According to rev-vdW-DF2, the band of the O-H stretch of OH bonded to Ga (one mode per cell) at the reacting site after the step Ga-O-H* + HfCl4 → Ga-O-HfCl3* + HCl (earlier: GaMe3 binds at O-H and loses Me as CH4, then H2O replaces the grafted group's Me with OH, releasing CH4 (twice)) on alpha-cristobalite SiO2 (101) surface carrying 4.9 × 10¹⁴ single silanols/cm² (1.6 nm² cell) (remark: such values missed their lab check in r2SCAN+rVV10; the product may have lower forms) has a harmonic frequency of 3703 cm^-1.